* CePtAl$_{4}$Ge$_{2}$ in R-3m: GGA-PBEsol highest spin magnetic moment among all atomic sites 0.544 Bohr magnetons
* Sr$_{2}$IrN$_{2}$ in I4/mmm: GGA-PBEsol c$_{33}$ 206.4 GPa, c$_{44}$ 32.45 GPa, ν$_{H}$ 0.267, longitudinal sound speed in the polycrystalline material 4.360 km/s, transverse wave speed c$_{T}$ in a polycrystalline solid 2.458 km/s, elastic Debye temperature θ$_{D}$ 307.8 K
* hcp cobalt in P6$_{3}$/mmc, (0001) facet, film 6.0 angstroms in thickness: LDA (VWN) total magnetic moment per atom 1.6 μB/atom
* CsAuS2 in P4/mbm: HLE17 conduction-band effective mass 0.83 m_e
* Nb$_{3}$WSeTe$_{7}$ in Cm: DFT-LDA density of electronic states g(E) within roughly 0.4 eV on either side of the Fermi level 0.641 states/eV per atom
* AuCu2Zn in Pmm2: vdW-DF-C09 density of electronic states g(E) within roughly 0.2 eV on either side of the Fermi level 0.272 states/eV per atom, ⟨v$_{F}$⟩ 10.26 10⁵ m/s
* Bi$_{2}$Sb$_{4}$SeTe$_{8}$ in P3m1, neutral Sb-on-Te antisite defect (Sb$_{Te}$) (site 3 of 8), 45-atom simulation cell, with respect to the elemental phases: HSE06+D3(BJ) (remark: doubtful: it includes the strain energy of another functional's geometry) formation energy E$_{f}$ 1.3 eV
* VAu in P2$_{1}$/m: WC volume per atom 15 Å³ per atom
* PdGa$_{4}$Al in I4/mcm: r²SCAN (remark: doubtful) density of electronic states g(E) within roughly 0.4 eV on either side of the Fermi level 0.235 states/eV per atom
* ZrCu$_{2}$Ga in P6$_{3}$/mmc, Hf atom occupying a Zr lattice site (Hf$_{Zr}$), on 1 of 8 sublattice sites: r2SCAN+SOC energy of substitution 0.2 eV
* Mg$_{4}$Pd$_{3}$Au in R-3m, (11-20) facet, film 6.7 angstroms in thickness: r²SCAN surface energy per unit area 1.1 J m⁻²
* Zr$_{2}$Nb$_{2}$CN in P4mm, W atom occupying a Nb lattice site (W$_{Nb}$) (next to 4 C and 1 N), on 1 of 8 sublattice sites: DFT-LDA density of electronic states g(E) within roughly 0.4 eV on either side of the Fermi level 0.732 states/eV per atom